Calculations on chalcopyrite magnesium germanium phosphide (+1% equibiaxial strain in (001)) with PBEsol yield a reciprocal of the direction-averaged inverse hole effective mass of 0.266 m0, a median of the energy distribution of optical transitions of 4.079 eV, a strain energy of 0.934 meV per atom and an average in-plane normal stress (+ tensile, − compressive) of 0.697 GPa.

Calculations on SnAl4SiTe2 in I-4 with mBEEF yield a reciprocal of the direction-averaged inverse hole effective mass of 0.261 m0.

Calculations on K3SeO4F in P-43m with r2SCAN (remark: doubtful: two programs disagree under PBEsol) yield a reciprocal of the direction-averaged inverse hole effective mass of 5.339 m0.

With r2SCAN+SOC, we obtain for BaSrHfS4 in Cmmm (+0.5% biaxial strain in the (001) plane) (remark: doubtful) a reciprocal of the direction-averaged inverse hole effective mass of 0.890 m0.

With r2SCAN, we obtain for NbYSrBaO6 in I-4 (remark: doubtful: two programs disagree under PBEsol) a reciprocal of the direction-averaged inverse hole effective mass of 3.105 m0.

With LDA, we obtain for C6H8B2Te4 in P-1 a reciprocal of the direction-averaged inverse hole effective mass of 1.523 m0.

With LDA, we obtain for C6H6INO in P21 (at a pressure of 0.5 GPa) a reciprocal of the direction-averaged inverse hole effective mass of 1.525 m0.

Calculations on C22H12S2 in P21 with r2SCAN+D4 yield a reciprocal of the direction-averaged inverse hole effective mass of 1.763 m0.